Calculated properties

compound; symmetry; system; functional; electron work function [eV]; experiment
Pr2ScSi2; P4/mbm; (201) face; r2SCAN meta-GGA; 3.45; -
LiNi3Ga4; R-3m; (01-18) face, no spin; r2SCAN meta-GGA; 4.04; -
Zr5Sn3C; P6_3/mcm; (11-20) face; DFT (PBEsol); 4.41; -
LaNi3Ge2; P6_3/mmc; (0001) face, no spin; r2SCAN meta-GGA; 1.99; -
BaBi3; C2/m; (111) face; r2SCAN meta-GGA; 3.46; -
ZrSi2-type HfSi2; -; (131) face; r2SCAN+rVV10; 4.45; HfSi2 (Cmcm): work function = 4.51 eV (298 K)
TaNiB; Cmcm; (111) surface, no spin; r2SCAN+rVV10; 4.71; -
VFe3Si2; P-3m1; (10-14) face; r2SCAN meta-GGA; 4.67; -
Cu3GeSe4; I-42m; (001) face; r2SCAN meta-GGA; 5.51; -
cubic Laves phase CaPt2; -; (100) face; DFT (PBEsol); 3.61; -
Ta3Ni4; I4/mmm; (107) face, no spin; r2SCAN meta-GGA; 4.59; -
NbIrZn; F-43m; (110) face; r2SCAN meta-GGA; 4.25; -
BaCo2Si2; I4/mmm; (001) face, no spin; r2SCAN meta-GGA; 1.66; -
ZrCoBC; P4/nmm; (111) face; r2SCAN meta-GGA; 4.23; -
LuNiGa4; Cmcm; (100) surface, no spin; r2SCAN meta-GGA; 4.34; -
Sc2OsZn; Fm-3m; (111) face; r2SCAN meta-GGA; 3.34; -
Mn3Co2; R-3m; (01-15) face; r2SCAN meta-GGA; 4.33; -
Ni2VAl; Fm-3m; (110) face, no spin; r2SCAN meta-GGA; 4.61; -
ZnSiBi2; I-42d; (102) face; r2SCAN meta-GGA; 4.20; -
Pt8Cd; I4/mmm; (411) face; r2SCAN meta-GGA; 5.32; -
Ru2FeSn; Fm-3m; (311) face; r2SCAN meta-GGA; 4.30; -
Ta2Ni7; C2/m; (310) face, no spin; r2SCAN meta-GGA; 4.90; -
BaAu2Ga2; Pnma; (001) face; r2SCAN meta-GGA; 2.71; -
CrSe2; P-3m1; (0001) surface; r2SCAN+rVV10; 6.10; -